Calculated properties

LDA run on TiTe5 (space group Cmcm, no. 63), (041) surface plane finished: work function = 4.7 eV
r2SCAN+rVV10 run on Pb5Bi4 (space group C2/m), (31-1) surface finished: work function = 3.9 eV
r2SCAN+rVV10 run on ScRu2Sb (space group Fm-3m), (331) surface finished: work function = 3.9 eV
r2SCAN run on Mn5Co6Ga (space group Immm), (101) surface finished: work function = 4.2 eV
r2SCAN run on Sc3PbC (space group Pm-3m), (310) surface finished: work function = 3.1 eV
r2SCAN run on C14 NbMn2, (11-20) surface plane finished: work function = 4.1 eV
r2SCAN run on TbZn2Ga2 (space group I4/mmm), (110) surface finished: work function = 4.2 eV
r2SCAN run on L12 ScGa3 (space group Pm-3m, no. 221), (221) surface plane finished: work function = 4.0 eV
r2SCAN run on LiRhIn2 (space group Fm-3m, no. 225), (210) surface plane finished: work function = 3.8 eV
r2SCAN+rVV10 run on Hf3Ge (space group P4_2/n, no. 86), (110) surface plane finished: work function = 3.6 eV
r2SCAN run on TmPd2Si (space group Pnma), (201) surface finished: work function = 4.0 eV
r2SCAN run on Ca2MgCu2 (space group C2/c), (110) surface finished: work function = 2.8 eV